Computed values

ωB97X-D3(BJ) run on gaseous VCl2⁻, quintet, anion of: vanadium dichloride finished: harmonic wavenumber (mode 1 of 4 in ascending order) = 34 cm-1, harmonic wavenumber (mode 2 of 4 in ascending order) = 77 cm-1, harmonic wavenumber (mode 3 of 4 in ascending order) = 259 cm-1, harmonic wavenumber (mode 4 of 4 in ascending order) = 369 cm-1
r²SCAN with half a core hole run on amorphous In-Ga-Zn oxide (In:Ga:Zn = 4:1:1), O atom (of a hydroxyl; neighbours Zn at 1.99 Å (which has 5 O), Ga at 2.07 Å (5 O), In at 2.24 Å (6 O); H at 1.025 Å; 1.03 Å from the defect) at interstitial H (charge +1; as a hydroxyl; nearest metals Zn at 2.3 Å, In at 2.6 Å, Ga at 2.7 Å, In at 2.7 Å and In at 2.9 Å) (remark: such values missed their lab check; a learned potential made the glass; includes a lasting rearrangement of the glass) finished: shift of the onset of the O K-edge absorption (relative to the same atom without the defect) = 1.11 eV, shift of the centroid of the O K-edge absorption (relative to the same atom without the defect) = 1.05 eV